Calculated properties

compound; symmetry; case; theory; remark; principal ⁴⁵Sc hyperfine value (smallest in size) [MHz]; principal ⁴⁵Sc hyperfine value (middle in size) [MHz]; principal ⁴⁵Sc hyperfine value (largest in size) [MHz]; core-polarization part of the isotropic ⁴⁵Sc hyperfine coupling [MHz]
4H-SiC; P6₃mc; substitutional scandium on the silicon site next to substitutional oxygen on the carbon site, 4H polytype, charge 0, spin 1/2, on the hexagonal site of C and the quasi-cubic site of Si, about C1 symmetry, nucleus: Sc with 1 O at 2.05 Å and 3 C at 2.11 to 2.15 Å, part of the defect, 3.05 Å from the atom with the most spin; HSE06; transition-metal guests' couplings missed their lab check; 16.3; 17.8; 57.6; -8.10
wurtzite GaN; P63mc; Mn on Ga's site next to Sc on Ga's site, charge +1, spin 3/2, about Cs symmetry, nucleus: Sc with 4 N at 2.04 to 2.12 Å, part of the defect, 3.16 Å from the atom with the most spin; HSE06; transition-metal guests' couplings missed their lab check; 1.05; 2.28; 3.70; -0.33